Computed values

[CHGNet 0.3.0 (machine-learned potential)] Ta [Fm3̄m] (remark: doubtful: the cell is unstable against strain in DFT): elastic tensor component C11 = 110.5 GPa, elastic tensor component C12 = 141.7 GPa, elastic tensor component C44 = 34.03 GPa
[DFT (r2SCAN)] Cr₈Ru [I4/mmm], +3% (001) biaxial strain: ε⊥ (normal to the (001) plane) = -1.841 %
[PET-MAD-S 1.6 (machine-learned potential)] Mg₂GeO₄ [I4̄2d], +3% biaxial strain parallel to (001), zero out-of-plane strain: strain energy per atom = 15.13 meV/atom, avg. in-plane stress (+ = tension) = 6.435 GPa
[TASK] Rb₂CuCl₃ [I4/mmm]: harmonic mean of the directional hole effective masses = 3.754 m₀